- ordered MoS0.25Te1.75 in P3m1, substitutional Cl on the Te site (site 1 of 7), 4.76% Cl-doped: rev-vdW-DF2 unit cell dimension a 3.474 angstrom, c 27.57 angstrom, mean dopant-site bond length (CN = 3) 2.489 angstrom, per-atom volume change ΔV/V0 -1.124 %
- TaNbN2 in P-6m2, (11-20) surface, 6.0 Å film: PBE WF 3.9 eV